First-principles data

crystal & system & method & remark & mean distance between lithium and its coordinating neighbours [Å] & min. Li bond length [Å] & effective coordination number (ECoN) of Li & max. Li displacement from ideal site [Å] & mean distance between magnesium and its coordinating neighbours [Å] & min. Mg bond length [Å] \\
\hline
rock-salt MgO co-substituted on the Mg site by 2 Zr and 4 Li in 16 formula units & lowest in energy of the arrangements tried, relaxed to σij = 0, C2/m space group & r²SCAN+rVV10 & not checked against measurements & 2.138 & 2.035 & 5.4 & 0.20 & 2.096 & 2.018 \\